DFT results

Formula & Space group & System & Theory & Remark & Isotropic ³³S hyperfine coupling a [MHz] & Axial ³³S hyperfine coupling b (A∥ = a + 2b) [MHz] \\
\hline
monoclinic HfO$_{2}$ & - & nearest-neighbor $\mathrm{S_{O}}$–$\mathrm{V_{Hf}}$ pair, charge -1, spin 1/2, on the O site with 3 Hf at a mean 2.08 Å, about C1 symmetry, nucleus: S with 1 O at 1.61 Å and 2 Hf at 2.77 to 3.30 Å, part of the defect and with the most spin & PBEsol on HSE06 geometries & this charge is never the stable one; the isotropic part lacks core polarization & 27.2 & 64.5 \\
wurtzite ZnO & - & nearest-neighbor $\mathrm{N_{O}}$–$\mathrm{S_{O}}$ pair, charge +2, spin 1/2, about C1 symmetry, nucleus: S with 1 N at 1.67 Å and 3 Zn at 2.33 to 2.38 Å, part of the defect, 1.67 Å from the atom with the most spin & HSE06 & the isotropic part lacks core polarization & 6.54 & 36.6 \\
low quartz (SiO$_{2}$) & - & nearest-neighbor $\mathrm{N_{O}}$–$\mathrm{S_{O}}$ pair, charge 0, spin 1/2, about C1 symmetry, nucleus: S with 2 Si at 2.09 Å, part of the defect, 2.78 Å from the atom with the most spin & PBEsol on HSE06 geometries & the isotropic part lacks core polarization & 29.5 & 24.2 \\
BN & F-43m & S on N's site next to a vacancy of B, charge +1, spin 1/2, about Cs symmetry, nucleus: S with 3 B at 1.88 to 1.89 Å, part of the defect, 2.37 Å from the atom with the most spin & PBEsol on HSE06 geometries & may be spin-contaminated; the isotropic part lacks core polarization & 36.2 & 6.89 \\